Simulation summary

1. InGaZnO$_4$ in a low-density amorphous state at 4.75 g/cm³, O atom (bonded to 2 Ga and 1 Zn; 3.61 Å from the defect) at an O vacancy holding one H (charge +1; as H on metal; the missing O was bonded to 2 In and 1 Ga; nearest metals Ga at 1.9 Å, In at 2.4 Å, In at 2.9 Å, Zn at 3.3 Å and Zn at 4.0 Å): DFT-r2SCAN (remark: not checked against measurements; a learned potential made the glass; without the cell's charged background, about 0.2 eV higher per unit of positive charge; with the core hole its sign may differ) initial-state O 1s binding-energy shift (relative to its element's mean in the defect-free film) 0.51 eV, initial-state O 1s binding-energy shift (relative to the same atom without the defect) -0.04 eV